Computed values

Q: What does ωB97X-D3(BJ) give for gaseous Ag(OH)⁻ (doublet, anion of: hydroxosilver)?
A: The Ag-O distance is 2.142 Å.